formula & space group & case & method & remark & result \\
\hline
F in place of one Rh atom 0.2 Å below the Al/Rh-terminated RhAl(110) surface & - & F relaxes off the site & RPBE on rescaled rev-vdW-DF2 geometries & the same calculation in rev-vdW-DF2 missed its lab check on pure metals & reaction energy for substituting F for Rh, consuming HF(g) and yielding ½ H$_2$(g) and Rh(s) 0.75 eV; segregation energy relative to the equivalent site 4.3 Å below the surface (negative if this site is favored) -2.69 eV \\
single Ni-for-Si substitution in the top atomic layer of the Si-terminated (112) facet of tetragonal-phase WSi$_2$ & - & - & r2SCAN+rVV10 on rescaled rev-vdW-DF2 geometries & the same calculation in rev-vdW-DF2 missed its lab check on pure metals; metastable, as the impurity lies lower away from the site & substitution energy E$_{sub}$ (Ni from FM bulk Ni, Si to bulk Si) 0.70 eV; segregation energy relative to the equivalent site 4.4 Å below the surface (negative if this site is favored) -0.86 eV \\
a-InGaZnO (In:Ga:Zn = 3:1:2) & - & O atom (bonded to 2 In, 1 Ga and 1 Zn at 2.04 to 2.25 Å), defect-free quenched configuration #7 & r2SCAN with semicore states & such values missed their lab check; a learned potential made the glass & C_Q(¹⁷O) 4.27 MHz \\
HfSi & Pnma & randomly placed Si vacancies, 6.2 per 100 lattice sites, or 12% of the Si sites & r2SCAN on PBEsol geometries & - & density of states at the Fermi level 0.48 states/(eV atom) \\
gaseous SbEt3 & - & name: triethylantimony & PBE0-D3(BJ)//ωB97X-D3(BJ) & not checked against measurements & first vertical ionization energy 7.91 eV; adiabatic ionisation energy 7.43 eV \\
interstitial H near the a-HfO$_2$/a-SiO$_2$ interface & - & site in a-HfO$_2$ at 5.5 Å from interface no. 2, bound to 1 O in the +2 state and to 3 Hf in the -1 state & HISS & one site in one model; the H stays a proton, with its electrons on the stack's own atoms; a charge may be bound only by the small cell; the same calculation in HSE06 missed its lab check & effective Hubbard correlation energy U of the defect at charge +1 5.82 eV \\
a-InGaZnO (In:Ga:Zn = 1:3:6) & - & Zn atom (bonded to 4 O; 3.78 Å from the defect) at an O vacancy (charge +2; the missing O was bonded to 2 Ga and 2 Zn; nearest metals Zn at 2.4 Å, Ga at 2.4 Å, Zn at 2.5 Å, Ga at 3.0 Å and Zn at 3.1 Å) & LAK on r2SCAN geometries & such values missed their lab check; a learned potential made the glass & ⁶⁷Zn NMR quadrupolar coupling parameter C_Q 26.7 MHz \\
one Rh atom on free-standing monolayer h-BN with a six-atom hole (one ring) & - & - & HSE06+rVV10 on r2SCAN+rVV10 geometries & the same calculation in r2SCAN+rVV10 missed its lab check & E$_{ads}$ at the most favorable site, referenced to the isolated atom, positive for binding 5.99 eV; energy of the most strongly bound site measured from the adatom state on the pristine sheet -5.04 eV \\
amorphous InZnO_x (In/Zn = 2/1) & - & O atom (neighbours Zn at 1.93 Å (which has 4 O), Zn at 2.00 Å (4 O), Zn at 2.02 Å (4 O), In at 2.33 Å (6 O); 3.11 Å from the defect) at an O vacancy (charge +1; the missing O was bonded to 2 In and 2 Zn; nearest metals In at 1.8 Å, Zn at 2.3 Å, Zn at 2.6 Å, In at 2.6 Å and Zn at 3.3 Å) & LAK on r2SCAN geometries & not checked against measurements; a learned potential made the glass; it may ionize in a larger cell; this form is never the stable one in HSE06 & ¹⁷O Fermi contact term -57.8 MHz; smallest-magnitude principal value of the ¹⁷O hyperfine tensor -42.0 MHz; principal value of A(¹⁷O) with the second-largest magnitude -42.0 MHz; principal value of A(¹⁷O) with the largest magnitude -89.5 MHz \\
adlayer of Me-amd on Si-terminated MnP-type RhSi(011) (axes b < a < c) & - & 1.58 nm² cell, Me-amd: N,N'-dimethylacetamidinate & optB88-vdW//rev-vdW-DF2 & not checked against measurements & Ē_f per adsorbate (θ = 4.4 nm⁻², zero of energy: CH$_4$(g), NH$_3$(g), H$_2$(g)) 3.39 eV \\
CHNH$_2$* → NH$_2$* + CH* on Ru/Si-terminated RuSi(110) with the CsCl structure & - & - & optB88-vdW//rev-vdW-DF2 & not checked against measurements & Δ$_r$E for separately adsorbed species 0.00 eV \\
amorphous In-Ga oxide (In:Ga = 1:1) & - & O atom (bonded to 1 In and 2 Ga; 2.91 Å from the defect) at an O vacancy holding two H (charge 0; as two H on metals; the missing O was bonded to 2 In and 1 Ga; nearest metals Ga at 1.9 Å, In at 2.1 Å, In at 2.2 Å, Ga at 3.6 Å and In at 3.7 Å) & HSE06 on r2SCAN geometries & such values missed their lab check; a learned potential made the glass & C_Q(¹⁷O) 2.96 MHz \\